Computed values

With GGA-PBEsol, we obtain for neutral V$_{Au}$ in AuInBaGe$_{2}$ (I4mm) (25-atom cell) an electronic DOS in a window of about ±0.4 eV centered on the Fermi energy of 0.396 states/eV per atom.

Calculations on Ag$_{Cu}$ in CuF$_{3}$ (copper(III) fluoride) (P6$_{3}$22) (1 in 6) with HSE (remark: doubtful: the k-points may have missed a band edge, or a crossing of bands) yield a computed largest energy gap near the Fermi level of 0.689 eV.

Calculations on Au2Ag3 (C2/m) with HSEsol yield an electronic DOS in a window of about ±0.4 eV centered on the Fermi energy of 0.217 states/eV per atom.

Calculations on the (010) surface of SrMg5In6 (Cmmm) (7.1 Å film) with GGA-PBEsol yield a work function of 3.86 eV.

With GGA-PBEsol, we obtain for SnCs$_{2}$Br$_{4}$I$_{2}$ (I4/mmm) a heat of formation of -1.31 eV atom⁻¹.

Calculations on Ag$_{2}$PtMg$_{6}$(10$\bar{1}$0) surface (P$\bar{3}$m1) (12.2 Å film) with r²SCAN yield a mean nearest-neighbour (NN) spacing of 2.721 Å, a geometric slab thickness excluding atomic radii of 11.59 Å and a minimum nearest-neighbour distance of 2.623 Å.

Calculations on WAlO4 (Pmmm) with GGA-PBEsol yield a heat of formation of -2.37 eV atom⁻¹.

With GGA-PBEsol, we obtain for the point defect Vac_{Sb}[0] (site 2 of 4) in a sheet of Sb4SSeTe4 (supercell size: 20 atoms, reference: pure elements) (remark: doubtful) a defect formation enthalpy ΔH$_{f}$ of 1.82 eV.

Calculations on Sc$_{6}$Si$_{2}$C(111) surface (Fm$\bar{3}$m) (15.0 Å film) with HSE yield a work function of 3.72 eV.

With HSE, we obtain for Mo$_{Ti}$ (14-fold site) in Ti$_{3}$SiC (Cmcm) (1 in 18) a ΔE$_{sub}$ of 0.58 eV.

Calculations on the (001) surface of Sc6Ru5Co (Immm) (13.4 Å film) with HISS yield an electronic DOS in a window of about ±0.2 eV centered on the Fermi energy of 0.386 states/eV per atom.

Calculations on SnGeSeTe (Cc) with HISS yield a m$_{e}$* of 0.14 m_e.

Calculations on Na$_{Si}$ in A15 trichromium silicide (1 in 8) with PET-OMat-S (machine-learned potential) yield a ΔE$_{sub}$ of 6.86 eV.

Calculations on Li$_{Ag}$ in AgRhMg$_{4}$ (P4/mmm) (1 in 4) with GGA-PBEsol (remark: doubtful) yield a ΔE$_{sub}$ of 0.33 eV.

With HSE, we obtain for a neutral Mo vacancy in Zr2MoSi2 (P4/mbm) (30-atom cell) an electronic DOS in a window of about ±0.4 eV centered on the Fermi energy of 0.316 states/eV per atom.

With GGA-PBEsol, we obtain for neutral V$_{S}$ (site 3 of 6) in ZnCd$_{2}$S$_{3}$ (Cm) (36-atom cell) a computed largest energy gap near the Fermi level of 1.411 eV and a computed energy gap between occupied and unoccupied states of 1.411 eV.